Q: What does HISS give for Ta at an interstitial site (Ta(i)) in m-HfO2 (net spin 0 μB at charge +1 and 1 μB at charge 0) (remark: a lower electronic state was found; the carrier changes its orbital on the way; such barriers missed their lab check, and real ones can be far lower)?
A: The Marcus barrier for conduction-band electron capture by the +1 charge state is 0.00 eV.